formula	space group	theory	remark	enthalpy of formation [eV atom⁻¹]
Cd2AlNO2	Cmc21	r2SCAN+D3(BJ)	-	-1.4
Ba2LaRuO6 (barium lanthanum ruthenium oxide)	#148	r2SCAN	not the ground state	-2.7